## anatase TiO2, N(O)–Al(Ti), charge +1, spin 1/2, about Cs symmetry, nucleus: Ti with 6 O at 1.91 to 1.97 Å, 4.3 Å from the atom with the most spin, mean of 2 alike
HSE06 results
principal value of A(⁴⁷Ti) with the smallest magnitude: -0.73 MHz
⁴⁷Ti hyperfine matrix eigenvalue with the second-largest absolute value: -0.82 MHz
principal titanium-47 hyperfine parameter of greatest magnitude: -1.14 MHz
core-polarization contribution to the ⁴⁷Ti isotropic hyperfine coupling: 0.01 MHz

## unsupported (011) nanosheet comprising 7 cationic layers of orthorhombic Pbcn-ZrO2, bare slab, Miller indices for a 5.0 × 5.6 × 5.2 Å cell
r2SCAN+rVV10 results
remark: not checked against measurements; the Pbcn crystal isn't quite a minimum; it may have no barrier to the lower form; only metastable
abs. IP polar displacement, cations vs. anions, film center: 0.032 angstrom
magnitude of the relative cation–anion displacement along the surface normal in the middle of the slab: 0.000 angstrom

## polar orthorhombic HfO2 (Pca2_1), Ti(Hf)–Al(Hf), charge 0, spin 1/2, about C1 symmetry, nucleus: O with 1 Al at 2.01 Å, 2 Hf at 2.05 to 2.17 Å and 1 O at 2.26 Å, 2.26 Å from the atom with the most spin
r2SCAN on HSE06 geometries results
remark: a lower, rearranged state exists; the electron may be partly the host's own; in a test radical the isotropic part was over 25% off the all-electron value
isotropic ¹⁷O HFCC: -66.5 MHz
anisotropic part b of the ¹⁷O hyperfine interaction (A∥ = a_iso + 2b): -41.0 MHz

## Ni3Si (Pm-3m), dissolved Fe, rich limits set by the pure elements or spontaneous vacancies, ignoring other compounds
r2SCAN results
remark: this method missed its lab check; this route is in doubt
equilibrium activation energy for diffusion by the Ni vacancy mechanism, relative to its most stable site (Ni-rich limit): 3.29 eV
Q (V_Ni mechanism, equilibrium, Si-rich, from the most stable site): 2.07 eV